Computed values

- Al2NP (P3m1): DFT-HSE06 calculated band gap 0.19 eV
- In3GaSe4 (P3m1), uniaxial strain ε = -0.75% along [1-100]: HSE06@PBE calculated band gap 1.01 eV